Within r2SCAN+U+rVV10, FeTiI4 in P-3m1 is found to have a net spin moment of 0.00 μ_B/atom.